Simulation summary

When the extrinsic stacking fault on (1 1 1) with displacement vector 1/6[1 1 -2] on each of two planes in fcc Au is calculated with r²SCAN (remark: not checked against measurements), the stacking fault energy is 0.033 J/m².